* tetragonal dimanganese antimonide, (001) biaxial strain, ε = -2.4%: DFT (PBEsol) magnetic moment 0.00 μ_B/atom [experimental value: unstrained Mn2Sb (Cu2Sb (C38) type, P4/nmm): saturation moment per atom 0.624 μB (extrapolated to 0 K, magnetization)]
* trigonal Co3Ni2Ag (P-3m1): rSCAN magnetic moment 1.17 μ_B/atom
* tetragonal Sr3CoFe2O6 (P4/mmm): DFT (PBE) magnetic moment 0.71 μ_B/atom
* Mn2PCl (R-3m): DFT (PBE) (remark: not the ground state) magnetic moment 1.43 μ_B/atom
* MnCoNi (I4mm): DFT (PBEsol) magnetic moment 0.00 μ_B/atom
* Co2NCl (P3m1): DFT (PBE) (remark: doubtful) magnetic moment 0.28 μ_B/atom
* orthorhombic Pt4Co2Ge3 (Amm2), (001) biaxial strain, ε = +1%: LAK magnetic moment 0.31 μ_B/atom
* Mn3TlTe3 (P63/m): DFT (PBEsol) magnetic moment 0.44 μ_B/atom